Simulation summary

rev-vdW-DF2 run on Mo(CH2CHCH2)Cp(CO)2 adsorbed on Mo(110) precovered with 11.4 O per nm², 1.75 nm² cell (remark: this method missed its lab check on clean surfaces; the layer rearranges into a higher form than its reference, and a lower one may exist; it may split as it lands; the layer has a lower arrangement that the search missed) finished: change in adsorption energy from the clean surface (positive if weaker) = 3.60 eV
RPBE//rev-vdW-DF2 run on (CH3)3CNH2 adsorbed on Ru(0001) precovered with 3.1 Me-amd per nm², 1.59 nm² cell, Me-amd: N,N'-dimethylacetamidinate (remark: the same calculation in rev-vdW-DF2 missed its lab check on clean surfaces; the clean surface's cell may differ in width; it binds differently on the clean surface) finished: change in adsorption energy from the clean surface (positive if weaker) = 0.47 eV
RPBE//rev-vdW-DF2 run on atomic H on MeCp/Rh(111) (1.9 MeCp per nm²), slab area 1.57 × 10⁻¹⁴ cm² per cell (remark: the same calculation in rev-vdW-DF2 missed its lab check on clean surfaces; the clean surface's cell may differ in width) finished: change in adsorption energy from the clean surface (positive if weaker) = 0.11 eV
optB88-vdW//rev-vdW-DF2 run on IrF6 on O/Ir(211) at an O precoverage of 7.3 atoms/nm², slab area 1.09 × 10⁻¹⁴ cm² per cell (remark: the same calculation in rev-vdW-DF2 missed its lab check on clean surfaces; the layer rearranges into a higher form than its reference, and a lower one may exist; an adsorbed state may be short-lived; it binds differently on the clean surface) finished: change in adsorption energy from the clean surface (positive if weaker) = 1.32 eV